{"compound": "Co (cobalt)", "space_group": "Fm-3m", "system": "Cu-C pair (Cu on Co's site and interstitial C), supercell with 108 lattice sites", "method": "PBEsol on rescaled r²SCAN geometries", "remark": "not checked against measurements", "binding energy (of the most stable configuration found, positive if they attract) [eV]": 0.047}
{"compound": "Mo", "space_group": "Im-3m", "system": "H-O pair (interstitial H and interstitial O), 108-site supercell, 2.54 Å apart, sharing no host neighbours, H beside 4 Mo, O beside 4 Mo", "method": "r2SCAN meta-GGA", "remark": "not checked against measurements", "binding energy (positive if they attract) [eV]": 0.148}
{"compound": "Cu (copper)", "space_group": "Fm-3m", "system": "Mn-S pair (Mn on Cu's site and S on Cu's site), supercell with 108 lattice sites", "method": "r2SCAN meta-GGA", "remark": "this method missed its lab check on indium's pairs in Cu and Ag", "binding energy (of the most stable configuration found, positive if they attract) [eV]": 0.107}
{"compound": "Ca/1H-WS2 free-standing monolayer with two adjacent top-face S monovacancies (one Ca atom)", "method": "HSE06+rVV10 on r²SCAN+rVV10 geometries", "remark": "the same calculation in r2SCAN+rVV10 missed its lab check; at its deepest site the atom has taken the place of one S, which it pushed off", "binding energy (at its deepest site, against the free atom, positive if bound) [eV]": 3.83, "energy relative to an adatom on the pristine sheet (at its deepest site) [eV]": -2.87}
{"compound": "1T-HfSe2 monolayer, free-standing, with adjacent upper-face and lower-face Se vacancies at minimum separation and one Hf atom", "method": "RPBE on r²SCAN+rVV10 geometries", "remark": "the same calculation in r2SCAN+rVV10 missed its lab check; the empty opening is metastable", "binding energy (at its deepest site, against the free atom, positive if bound) [eV]": 4.43, "energy relative to the free atom (at the transition state for passing through) [eV]": -3.10, "energy relative to an adatom on the pristine sheet (at its deepest site) [eV]": -0.44, "energy relative to an adatom on the pristine sheet (at the transition state for passing through) [eV]": 0.90}
{"compound": "single Ru atom on freestanding graphene containing a 21.8° tilt grain boundary composed of 5-7 rings", "method": "RPBE on r²SCAN+rVV10 geometries", "remark": "the same calculation in r2SCAN+rVV10 missed its lab check", "binding energy (at its deepest site, against the free atom, positive if bound) [eV]": 1.22, "energy relative to an adatom on the pristine sheet (at its deepest site) [eV]": -0.30}
{"compound": "one Cs atom on free-standing monolayer 1T-TiS2 with one S vacancy in the upper face", "method": "r²SCAN+rVV10", "remark": "this method missed its lab check", "binding energy (at its deepest site, against the free atom, positive if bound) [eV]": 3.70, "energy relative to the free atom (at the transition state for passing through) [eV]": 2.80, "energy relative to bulk Cs (at its deepest site) [eV]": -2.92, "energy relative to bulk Cs (at the transition state for passing through) [eV]": 3.58, "energy relative to an adatom on the pristine sheet (at its deepest site) [eV]": -0.05, "energy relative to an adatom on the pristine sheet (at the transition state for passing through) [eV]": 6.45}
{"compound": "Ru", "space_group": "P63/mmc", "system": "H-N pair (interstitial H and interstitial N), 96-site supercell, 4.72 Å apart, sharing no host neighbours, H beside 6 Ru, N beside 6 Ru", "method": "PBEsol on rescaled r²SCAN geometries", "remark": "not checked against measurements", "binding energy (positive if they attract) [eV]": -0.029}